Simulation summary

formula; symmetry; functional; incompressibility [GPa]
orthorhombic GdAgAu; Imm2, No. 44; DFT (r2SCAN); 87
rhombohedral Ti2Nb2Sn; R-3m, No. 166; DFT (r2SCAN); 136